Computed values

CaMgO₂ (space group Pmmn, #59) / DD-r²SCANH / computed E_gap: 7.60 eV
orthorhombic Bi₂O₅Si (space group Cmc2₁, #36) / PBE0, of the electrons alone, at long wavelengths / birefringence magnitude: 0.124 / refractive index: 2.068
InN₂Sc₃ (space group P6₃/mmc, #194) / DFT (r2SCAN) / ρ: 5.08 g/cm3 / signed distance to the hull of all other phases (positive above): 6 meV per atom / E_coh per atom: 5.65 eV/atom / total DOS at the Fermi energy: 0.34 per eV per atom
AgCu₂SbTe₄ (space group I-42m, #121) / r²SCAN+rVV10 / shear modulus: 18 GPa / modulus of elasticity: 48 GPa
(110)-oriented GeIn₂Te surface (space group I-42d, #122) / r²SCAN+rVV10 / E_vac − E_VBM: 4.82 eV
monoclinic BaBiO₃ (space group C2/m, #12) / r²SCAN+rVV10 / shear modulus: 44 GPa / modulus of elasticity: 119 GPa
In₈Mg₂Ni (space group P4/mmm, #123) / DFT (r2SCAN) / phonon-limited resistivity at 300 K along the most conductive direction (r2SCAN, with any spin-orbit correction): 14.99 micro-ohm cm
Ba5Au4 (space group Cmce) / DFT (PBEsol) / magnetization M: 0.00 Bohr magnetons per atom
Rb6AlSb3 (space group P21/m), temperature: 300, carriers: electrons, doping: 19 / AMSET in r²SCAN / electron mobility at 300 K (AMSET): 60 cm2/V·s / Seebeck coefficient calculated with AMSET at 300 K and an electron concentration of 10¹⁹ cm⁻³: -145 μV K⁻¹ / maximum n-type power factor at 300 K (AMSET): 4.8 μW/(cm K²)
YInTe2 (space group R-3m) / hybrid DFT (HSE06) / BTE-calculated κ_latt in the direction of easiest heat flow at 300 K (DFT-HSE06): 1.14 W/m-K / relative increase in HSE06 κph at T = 300 K with all elements monoisotopic: 0.21 %
TlIn2GaSe4 (space group I222) / r²SCAN+rVV10 / ρ: 6.39 g/cm3 / signed distance to the hull of all other phases (positive above): 49 meV per atom / E_coh per atom: 3.30 eV/atom
Ba₃Bi₄KO₁₂ (space group Pmm2, #25) / DFT (r2SCAN) / magnetization M: 0.00 Bohr magnetons per atom
Ni₂Te₂Y₇ (space group Imm2, #44) / DFT (r2SCAN) / volume per atom: 26.7 Å^3/atom
GaGe₂Mg₆ (space group P-62m, #189) / r²SCAN+rVV10 / E_form: -0.21 eV/atom
Ge₂In₆O₉Pt (space group Fm-3m, #225), donors: 10, acceptors: 10, bias: 0.3, permittivity: 8.38 / HSE06 with spin-orbit coupling, on the junction's k-mesh / computed energy gap Eg of the crystal forming the junction (spin-orbit interaction included): 2.48 eV
Bi₂Sc₃Se (space group P-3m1, #164) / DFT (r2SCAN) / photon-energy span of the hyperbolic band: 0.12 eV / chroma C*: 2 / lightness index L*: 71 / a* (redness/greenness): 1 / CIELAB yellow-blue coordinate b*: 1 / smallest eigenvalue of the plasma frequency tensor: 2.07 eV
wurtzite BeO / HSEsol (remark: without LO-TO splitting) / maximum zone-center phonon frequency (no LO-TO splitting): 907 cm^-1 [experimental value: highest zone-centre phonon 1097 cm⁻¹ (bromellite, Raman)]
O₂Sc₂Se (space group P-3m1, #164) / DFT (r2SCAN) / shear modulus: 77 GPa / modulus of elasticity: 194 GPa
(312)-oriented Mo₂Si surface (space group I4/mcm, #140) / DFT (r2SCAN) / vacuum work function: 4.47 eV
(11-22)-oriented hcp Hf surface (space group P6₃/mmc, #194) / DFT (r2SCAN) / specific surface energy: 2.17 J m⁻²
GeMg₂N₄Si (space group Pc, #7) / r²SCAN+rVV10 with independent particles and HSE06's gap, where absorption reaches 1 per μm (remark: by direct transitions alone, 0.26 eV above the indirect gap) / threshold energy hν for an absorption coefficient of 1 per micron: 5.19 eV
Li₂S₃Si (space group Cc, #9) / r²SCAN+rVV10 / E_form: -1.21 eV/atom
K₄O₄Th (space group C2/m, #12) / DFT (r2SCAN) / bulk modulus B: 32 GPa
GaZr3N4 (space group Pm-3m), (110) surface / DFT (r2SCAN) / specific surface energy: 0.92 J m⁻²
Sn₂Te₅ (space group C2/m, #12) / DFT (r2SCAN) / ρ: 5.63 g/cm3 / signed distance to the hull of all other phases (positive above): 60 meV per atom / E_coh per atom: 2.65 eV/atom
sulvanite-type Cu₃Te₄V (space group P-43m, #215) / Boltzmann equation in r²SCAN+rVV10 / r2SCAN BTE coherent share of κ_lat at 300 K: 0.74 % / lattice thermal conductivity anisotropy ratio κ_max/κ_min at 300 K (BTE, r2SCAN): 1.00 / lattice thermal conductivity along the least conductive direction at 300 K (BTE, r2SCAN): 6.78 W/m-K / mean relative phonon linewidth at 300 K (BTE, r2SCAN): 0.75 % / mean κ_lat at T = 300 K obtained by solving the phonon Boltzmann equation with r2SCAN force constants: 6.78 W/m-K
BeI₄Li₂ (space group I-42m, #121) / r²SCAN+rVV10 / E_form: -1.05 eV/atom
BiO₂Y₂ (space group I4/mmm, #139) / r²SCAN+rVV10 / bulk modulus B: 79 GPa
BaLaF5 (space group C2/c) / r²SCAN-L / derivative of the ¹⁹F shielding constant σ with respect to volumetric strain: 1.51 ppm per % / max. ¹⁹F chemical shielding span (σ33 − σ11): 296 ppm
Mo₃Ti (space group Immm, #71) / r²SCAN, intrinsic part, bands filled at 300 K / collinear spin Hall conductivity from r2SCAN with spins parallel to the spin current: 87 ħ/e S/cm / r2SCAN SHC: -195 ħ/e S/cm
NiTa2O6 (space group P42/mnm) / DFT (r2SCAN) / E_form: -2.69 eV/atom
TiSn2O4 (space group P42/mbc) / r²SCAN0 / high-frequency dielectric constant: 5.58 / frequency of the softest optical mode at the Brillouin-zone center: 52 cm^-1 / max. Gamma-point phonon frequency (incl. LO/TO splitting): 692 cm^-1